{"compound": "(010) Cs2PdAuO4 surface", "space_group": "#38", "system": "10.4 Å thick layer", "method": "BLYP", "density of states within about 0.2 eV of the Fermi level [states/eV per atom]": 0.750}
{"compound": "(11-20) Np2NSb surface", "space_group": "#166", "system": "6.7 Å thick layer", "method": "DFT (PBEsol)", "density of states within about 0.2 eV of the Fermi level [states/eV per atom]": 3.039, "spin polarisation near the Fermi level [%]": 77.06}
{"compound": "(0001) K2NbCl6 surface", "space_group": "#164", "system": "11.3 Å thick layer", "method": "DFT-LDA", "density of states within about 0.2 eV of the Fermi level [states/eV per atom]": 1.086}
{"compound": "BaAgSi", "system": "(11-20) film, about 11 Å thick, orientation given in the ordered crystal's axes, with zinc in place of the outermost silver", "method": "r2SCAN meta-GGA", "density of states within about 0.2 eV of the Fermi level [states/eV per atom]": 0.595}
{"compound": "(10-10) La2BiS surface", "space_group": "#166", "system": "7.6 Å thick layer", "method": "r²SCAN+SOC", "density of states within about 0.2 eV of the Fermi level [states/eV per atom]": 0.745}
{"compound": "(110) NbNi2Sn surface", "space_group": "#225", "system": "10.8 Å thick layer", "method": "DFT-LDA", "density of states within about 0.2 eV of the Fermi level [states/eV per atom]": 0.598}
{"compound": "(010) FeNiB2 surface", "space_group": "#11", "system": "4.5 Å thick layer", "method": "DFT (PBEsol)", "density of states within about 0.2 eV of the Fermi level [states/eV per atom]": 0.538, "spin polarisation near the Fermi level [%]": -12.64, "largest spin moment on one atom [μB]": 1.347}
{"compound": "(0001) RhCu2 surface", "space_group": "#164", "system": "6.3 Å thick layer", "method": "r2SCAN meta-GGA", "density of states within about 0.2 eV of the Fermi level [states/eV per atom]": 1.110}
{"compound": "YGeBi", "space_group": "#63", "method": "HSE06 hybrid DFT", "density of states within about 0.2 eV of the Fermi level [states/eV per atom]": 0.303}
{"compound": "Hf2SeTe3", "space_group": "Pm", "method": "vdW-DF3-opt2", "density of states within about 0.2 eV of the Fermi level [states/eV per atom]": 0.188}
{"compound": "(11-20) CaYSeS surface", "space_group": "#160", "system": "5.9 Å thick layer", "method": "r2SCAN meta-GGA", "density of states within about 0.2 eV of the Fermi level [states/eV per atom]": 0.430}
{"compound": "(110) BaMg3 surface", "space_group": "#225", "system": "5.5 Å thick layer", "method": "N12-SX", "remark": "doubtful", "density of states within about 0.2 eV of the Fermi level [states/eV per atom]": 0.561}
{"compound": "YZrP2", "space_group": "R-3m", "method": "r²SCAN+SOC", "density of states within about 0.2 eV of the Fermi level [states/eV per atom]": 0.374, "mean Fermi velocity [10⁵ m/s]": 6.503}
{"compound": "(100) Ni5Ga2Sb surface", "space_group": "#139", "system": "7.5 Å thick layer", "method": "r2SCAN meta-GGA", "remark": "doubtful: the average over energy may be far from the value at the Fermi level itself, and can even change the other way", "density of states within about 0.2 eV of the Fermi level [states/eV per atom]": 0.595}
{"compound": "(100) CaNi3Sb2 surface", "space_group": "#12", "system": "14.2 Å thick layer", "method": "TASK", "density of states within about 0.2 eV of the Fermi level [states/eV per atom]": 0.614}
{"compound": "Ir8In", "space_group": "#139", "method": "DFT (PBEsol)", "density of states within about 0.2 eV of the Fermi level [states/eV per atom]": 1.157, "shear modulus (Hill average) [GPa]": 159.3, "Young's modulus (Hill average) [GPa]": 410.4, "elastic constant C11 [GPa]": 529.2, "elastic constant C12 [GPa]": 210.5, "elastic constant C13 [GPa]": 223.9}
{"compound": "MgPtSn", "space_group": "#189", "method": "MS-PBEl", "density of states within about 0.2 eV of the Fermi level [states/eV per atom]": 0.310}
{"compound": "Fe2Pt3Ni", "space_group": "#123", "method": "DFT (PBEsol)", "density of states within about 0.2 eV of the Fermi level [states/eV per atom]": 1.062, "spin polarisation near the Fermi level [%]": -25.98, "shear modulus (Hill average) [GPa]": 106.3, "Young's modulus (Hill average) [GPa]": 277.2, "elastic constant C11 [GPa]": 435.8, "elastic constant C12 [GPa]": 107.5}
{"compound": "ThIr2Ge2", "space_group": "#129", "method": "DFT (PBEsol)", "remark": "doubtful", "density of states within about 0.2 eV of the Fermi level [states/eV per atom]": 0.495}
{"compound": "(110) In2SbTe surface", "space_group": "#123", "system": "12.2 Å thick layer", "method": "r2SCAN meta-GGA", "density of states within about 0.2 eV of the Fermi level [states/eV per atom]": 0.308}
{"compound": "(001) La5RuTe4 surface", "space_group": "#87", "system": "6.4 Å thick layer", "method": "vdW-DF3-opt2", "density of states within about 0.2 eV of the Fermi level [states/eV per atom]": 0.977}
{"compound": "(010) Sr5Si4 surface", "space_group": "#12", "system": "4.8 Å thick layer", "method": "DFT (PBEsol)", "density of states within about 0.2 eV of the Fermi level [states/eV per atom]": 0.646}
{"compound": "(001) MgZr2N3 surface", "space_group": "#62", "system": "4.8 Å thick layer", "method": "HSEsol", "density of states within about 0.2 eV of the Fermi level [states/eV per atom]": 0.244}
{"compound": "(110) Rh2Pt surface", "space_group": "#139", "system": "9.5 Å thick layer", "method": "r2SCAN meta-GGA", "density of states within about 0.2 eV of the Fermi level [states/eV per atom]": 1.709}
{"compound": "Ta3W4", "space_group": "#139", "method": "r2SCAN meta-GGA", "density of states within about 0.2 eV of the Fermi level [states/eV per atom]": 0.517}
{"compound": "CrIr3", "space_group": "P63/mmc", "method": "DFT (PBEsol)", "density of states within about 0.2 eV of the Fermi level [states/eV per atom]": 0.790, "spin polarisation near the Fermi level [%]": 20.30, "largest spin moment on one atom [μB]": 0.546}
{"compound": "(11-20) Ta2NbSiC4 surface", "space_group": "#156", "system": "4.9 Å thick layer", "method": "SOGGA", "density of states within about 0.2 eV of the Fermi level [states/eV per atom]": 0.228}
{"compound": "Mg6Pd2Zn", "space_group": "P-3m1", "system": "(11-20) surface, 4.6 Å film", "method": "HSE06 hybrid DFT", "remark": "doubtful", "density of states within about 0.2 eV of the Fermi level [states/eV per atom]": 0.439}
{"compound": "(10-10) TaWN surface", "space_group": "#157", "system": "4.5 Å thick layer", "method": "HSE06 hybrid DFT", "density of states within about 0.2 eV of the Fermi level [states/eV per atom]": 0.732}
{"compound": "(010) MnRhP surface", "space_group": "#62", "system": "5.4 Å thick layer", "method": "r2SCAN meta-GGA", "density of states within about 0.2 eV of the Fermi level [states/eV per atom]": 0.559, "spin polarisation near the Fermi level [%]": 19.75, "largest spin moment on one atom [μB]": 4.064}
{"compound": "MgIrGe", "space_group": "P4/nmm", "system": "(100) surface, 6.1 Å film", "method": "BLYP", "density of states within about 0.2 eV of the Fermi level [states/eV per atom]": 0.511}
{"compound": "ZrCuSiP", "space_group": "P4/nmm", "system": "(100) surface, 7.1 Å film", "method": "r2SCAN meta-GGA", "density of states within about 0.2 eV of the Fermi level [states/eV per atom]": 0.422}